Calculations on PdTe15O31 (P1) with HSE06+D3 yield a density of 6.23 g/cm3 and a decomposition energy (negative if stable) of 30 meV/atom.

With DFT-r2SCAN, we obtain for Zr<sub>3</sub>Tl<sub>2</sub>B<sub>4</sub> (P-3m1) a density of 8.97 g/cm3, a decomposition energy (negative if stable) of 86 meV/atom, an atomisation energy per atom of 5.78 eV/atom and a DOS at the Fermi level of 0.42 per eV per atom.

Calculations on alpha-MoSi<sub>2</sub> with DFT-r2SCAN yield a density of 6.30 g/cm3, a decomposition energy (negative if stable) of -149 meV/atom, an atomisation energy per atom of 5.46 eV/atom and a DOS at the Fermi level of 0.07 per eV per atom. In experiments on MoSi2 (I4/mmm), the density is 6.24 g/cm³ (tetragonal, theoretical density).

Calculations on Zn<sub>3</sub>O<sub>2</sub>(CO<sub>3</sub>) (P1) with r²SCAN+rVV10 yield a density of 5.10 g/cm3, a decomposition energy (negative if stable) of 45 meV/atom and an atomisation energy per atom of 4.60 eV/atom.

With DFT-r2SCAN, we obtain for ScGaHfO5 (C2/m) a density of 5.53 g/cm3, a decomposition energy (negative if stable) of 62 meV/atom and an atomisation energy per atom of 6.65 eV/atom.

Calculations on Na2MgMn2P2F2 (Cmce) with DFT-r2SCAN yield a density of 3.48 g/cm3, a decomposition energy (negative if stable) of 15 meV/atom and an atomisation energy per atom of 3.84 eV/atom.

Calculations on Mo<sub>3</sub>Ge<sub>2</sub> (P321) with DFT-r2SCAN yield a density of 8.71 g/cm3, a decomposition energy (negative if stable) of 167 meV/atom, an atomisation energy per atom of 4.91 eV/atom and a DOS at the Fermi level of 0.52 per eV per atom.

Calculations on In<sub>8</sub>SbAs<sub>7</sub> (F-43m) with r²SCAN+rVV10 yield a density of 5.62 g/cm3, a decomposition energy (negative if stable) of 12 meV/atom, an atomisation energy per atom of 3.17 eV/atom and a DOS at the Fermi level of 0.00 per eV per atom.

With DFT-r2SCAN, we obtain for Li<sub>2</sub>IrTeSe<sub>5</sub> (P2<sub>1</sub>2<sub>1</sub>2<sub>1</sub>) a density of 6.35 g/cm3, a decomposition energy (negative if stable) of 47 meV/atom, an atomisation energy per atom of 3.38 eV/atom and a DOS at the Fermi level of 0.41 per eV per atom.

With r²SCAN+U, we obtain for MnZrO<sub>3</sub> (Pnma) a density of 5.40 g/cm3 and a decomposition energy (negative if stable) of 60 meV/atom.

With DFT-r2SCAN, we obtain for Ni2Pd3 (C2/m) a density of 10.78 g/cm3, a decomposition energy (negative if stable) of 43 meV/atom, an atomisation energy per atom of 4.30 eV/atom and a DOS at the Fermi level of 0.75 per eV per atom.

With DFT-r2SCAN, we obtain for Ag2HgZnBr4 (I-42m) a density of 5.45 g/cm3, a decomposition energy (negative if stable) of 114 meV/atom and an atomisation energy per atom of 2.14 eV/atom.

With r²SCAN+rVV10, we obtain for CuAlSnF<sub>7</sub> (P4/nmm) a density of 3.63 g/cm3, a decomposition energy (negative if stable) of 212 meV/atom and an atomisation energy per atom of 4.45 eV/atom.

Calculations on Sn<sub>3</sub>Si (P-1) with DFT-r2SCAN yield a density of 5.08 g/cm3, a decomposition energy (negative if stable) of 64 meV/atom, an atomisation energy per atom of 3.55 eV/atom and a DOS at the Fermi level of 0.02 per eV per atom.

With r²SCAN+U, we obtain for LaMnAlO4 (P21/c) a density of 4.74 g/cm3 and a decomposition energy (negative if stable) of 75 meV/atom.

With r²SCAN+U, we obtain for NiAlTaO<sub>6</sub> (P4<sub>2</sub>nm) a density of 6.86 g/cm3 and a decomposition energy (negative if stable) of 137 meV/atom.